Calculated properties

Mo3Si (space group Pm-3n), Cl trapped at a vacancy of Mo, Cl next to 6 Mo and 3 Si by r2SCAN → shortest chlorine-molybdenum distance 2.37 Å, shortest chlorine-silicon distance 2.50 Å, off-center displacement of Cl from the vacancy at the nearest ideal Mo site 0.71 Å